DFT results

The etch step (*Si)2(*SiF)SiF + F2(g) → (*Si)2SiF2 + *SiF2 (F2 breaking the Si-Si dimer bond; doped with As; As in place of a subsurface Si, two bonds from the site) on (2×1) Si(100) with one fluorine atom chemisorbed on each atom of the surface dimers (periodic slab with a lateral area of 1.18 nm²) was studied in r2SCAN+rVV10 (remark: a state is metallic, and so sensitive to the k-mesh; for very heavy doping, and the dopant's effect is uncertain by about 0.1 eV), where its Δμ per cell along the outward normal (final minus initial surface, any gaseous product removed) equals 0.00 e Å.
The reaction O-H* + Ta(NtBu)(NEtMe)3 → O-Ta(NtBu)(NEtMe)2* + HNEtMe (first ligand exchange) on hydroxylated α-cristobalite SiO₂(101) (single silanols, 4.9 OH/nm²) (periodic cell with a 1.63 nm² cross section) was studied in r2SCAN+rVV10, where its reaction-induced change in the cell's outward surface dipole, with any gaseous byproduct removed, relative to the surface before the step equals 0.57 e Å.
Within r2SCAN+rVV10, the etch step (*N)2(*NH)Ti(NH2) + HF(g) → (*N)2(*NH)TiF + NH3(g) (HF replacing NH2; Ti in place of the reacting Si atom) on β-Si₃N₄(0001) (NH₂: 6.0 nm⁻², NH: 6.0 nm⁻²) (periodic slab with a lateral area of 1.50 nm²) (remark: the saddle covers only a later part of the step) is found to have a change in outward dipole moment per cell from the initial surface to the transition state of -0.14 e Å.
Within r2SCAN+rVV10, the etch step (*GeH)(*Si)2SiH + Cl2(g) → (*GeH)(*Si)SiHCl + *SiCl (Cl2 breaking the Si-Si back bond) on hydrogen-passivated Si₀.₅Ge₀.₅(100)-2×1 surface with a single H bonded to every dimer atom (silicon atom with starting bonds of 1.49 Å to hydrogen, 2.35 and 2.36 Å to silicon and 2.46 Å to germanium, losing the 2.36 Å bond, 1.22 nm² simulation cell) (remark: one random arrangement of the alloy) is found to have a Δμ per cell along the outward normal (final minus initial surface, any gaseous product removed) of -0.22 e Å.